Calculated properties

| compound | space group | method | lattice constant a [Å] | lattice constant b [Å] | lattice constant c [Å] | density [g/cm³] | mean distance to the nearest neighbour [Å] | mean distance from Ge to its 2 nearest neighbours [Å] |
|---|---|---|---|---|---|---|---|---|
| SrGeO2 | Pmmn | r²SCAN | 3.780 | 5.972 | 6.894 | 4.103 | 1.956 | 1.768 |